DFT results

* PtS2 (platinum(IV) sulfide) (P21/c), gap: HSE06, wavelength: 1550, thickness: 500: an independent-particle absorption spectrum with spin-orbit coupling (PBE, with HSE06's shift) calculated blueshift of the optical absorption onset from the electronic band gap, spin–orbit effects included 0.18 eV, polarization-dependent absorption edge shift including spin-orbit effects 0.18 eV, optical absorption coefficient at 1550 nm including spin-orbit coupling 0.00 per μm, maximum theoretical photovoltaic efficiency of a 500 nm thick absorber layer including spin-orbit coupling 10.2 %, SOC-included refractive index at a wavelength of 1550 nm 3.12, SOC-included refractive-index anisotropy Δn at 1550 nm 0.895
* KCuTe (P63/mmc), gap: HSE06, wavelength: 589, thickness: 500: an independent-particle absorption spectrum with spin-orbit coupling (r2SCAN, with HSE06's shift) calculated blueshift of the optical absorption onset from the electronic band gap, spin–orbit effects included 0.13 eV, SOC-included refractive index at a wavelength of 589 nm 2.85, SOC-included refractive-index anisotropy Δn at 589 nm 0.924